First-principles data

Compound; Space group; Functional; net magnetic moment μ [μ_B/atom]
Gd3InO6; Cmc21; DFT-r2SCAN; 0.00